DFT results

- HfN6Ti2Zr3 [Amm2], -3% isotropic strain within the (001) plane: r²SCAN strain energy 45.09 meV per atom, avg. in-plane stress (+ = tension) -22.58 GPa
- ordered ZnS0.5Se0.5 [P-4m2], uniaxial strain ε = -0.5% along [100]: SevenNet-l3i5 (machine-learned potential) strain energy 0.123 meV per atom, uniaxial stress σ (positive in tension) -0.361 GPa